First-principles data

When SnSb in I4mm is calculated with r2SCAN+rVV10, the N(E_F) including spin-orbit coupling is 0.31 per eV per atom. We ran r2SCAN+rVV10 on Ba₄PIBr₂ in P2/m and found that its N(E_F) including spin-orbit coupling is 0.41 per eV per atom. We ran r2SCAN on NbHfBiO₆ in P4₂nm and found that its abs(C_Q) for Hf is 751 MHz, its highest Hf NQR frequency is 152 MHz, its V_zz(Nb) is -3.85 ×10²¹ V/m², its EFG asymmetry parameter η at the Nb site is 0.37, its abs(C_Q) for Nb is 29.8 MHz and its highest Nb NQR frequency is 4.91 MHz. We ran r2SCAN shifted to the HSE06 gap on GaPO₃S in P1 and found that its refractive index n at 27° from [010] (λ = 589 nm) is 1.67, its 589 nm refractive index along an indicatrix axis inclined at 3° to a is 1.76 and its RI at 589 nm (close to the ab-plane normal) is 1.88. We ran r2SCAN on SrLaPd4Sn2 in P-6m2 and found that its hyperbolic bandwidth is 0.00 eV and its mean interband ε″ (800–2500 nm) is 14. When Pt₂SrS₄ in P2₁/m is calculated with r2SCAN, the elastic stiffness constant C44 is 15.6 GPa, the elastic stiffness constant C55 is 26.1 GPa, the elastic stiffness constant C66 is 24.8 GPa, the elastic stiffness constant C15 is -9.3 GPa, the elastic stiffness constant C25 is -15.3 GPa and the elastic stiffness constant C35 is 0.0 GPa. We ran r2SCAN on NaKRb₂H₄ in Cmcm and found that its E(VB) − E(VB−1) is 0.00 eV. We ran r2SCAN+rVV10 on Ag₂BaGeTeSe₃ in P1 and found that its modulus of elasticity in shear is 14.5 GPa, its Young's modulus of elasticity is 38.2 GPa, its Poisson coefficient is 0.32, its calculated density is 5.93 g/cm3, its hydrostatic bulk modulus is 31.7 GPa and its universal anisotropy index A^U is 0.94. We ran r2SCAN+U on PuURbO₆ in C2/m and found that its Pu spin moment magnitude (with SOC) is 2.57 Bohr magnetons and its spin contribution to the total magnetic moment with SOC is 2.84 μB per formula unit. We ran r2SCAN shifted to the HSE06 gap on GaLiNa₂As₂ in Cmce and found that its refractive index in the long-wavelength limit is 2.90, its ion-clamped dielectric constant is 8.42, its index of refraction n for 589 nm light is 3.51, its static electronic birefringence is 0.204, its optical birefringence at 589 nm is 0.378 and its direct absorption edge (α = 1 μm⁻¹) is 1.62 eV. We ran r2SCAN+rVV10 on GaBiSe₃ in P2₁/m (remark: elastically unstable) and found that its elastic stiffness constant C46 is 1.5 GPa. We ran r2SCAN on Pt₄Ca₂LiGe₃ in P-4m2 and found that its hyperbolic bandwidth is 0.00 eV and its mean interband ε″ (800–2500 nm) is 33.